1. MgTiN2 (R-3m), (10-14) slab: r²SCAN VBM depth below vacuum 4.31 eV
2. Pt2HgPo3 (P-3m1), (0001) slab: r²SCAN VBM depth below vacuum 4.55 eV
3. K4Sn3Se8 (Ccce), (100) surface: r²SCAN+rVV10 VBM depth below vacuum 5.85 eV
4. GeAs4Se8 (F-43m), (100) slab: r²SCAN+rVV10 VBM depth below vacuum 5.23 eV
5. CuAu-ordered CuInTe2 (P-4m2), (001) surface: r²SCAN VBM depth below vacuum 4.80 eV
6. scheelite CaCrO4, (213) slab, spin-unpolarized: r²SCAN VBM depth below vacuum 7.78 eV
7. Li2TeCl6 (P-31m), (0001) slab: r²SCAN+D4 VBM depth below vacuum 7.48 eV
8. SrZnB2O5 (C2), (001) slab: r²SCAN VBM depth below vacuum 4.62 eV
9. ordered ZnTe0.8S0.2 (Imm2), (100) slab: r²SCAN+rVV10 VBM depth below vacuum 5.56 eV
10. BaSnSi3O9 (P-6c2), (11-20) surface: r²SCAN VBM depth below vacuum 6.16 eV
11. Zn2TiON2 (Cmc2_1), (100) slab: r²SCAN+rVV10 VBM depth below vacuum 5.76 eV
12. SiSe2 (Ibam), (110) slab: r²SCAN+rVV10 VBM depth below vacuum 5.90 eV